First-principles data

r2SCAN+U run on Ca2NbO6V (P2_1/c, #14) finished: hole effective mass at 9° from the c axis = 7.3 m_e, mh* (∥ b) = 7.3 m_e, m* of holes at 9° from the normal to (100) = 8.8 m_e